Computed values

NH₄Cl₃ (space group R3m) by HSE06 hybrid DFT → calculated band gap 3.75 eV
LiCaSb (lithium calcium antimonide) (space group Pnma) by HSE06 hybrid DFT → calculated band gap 1.16 eV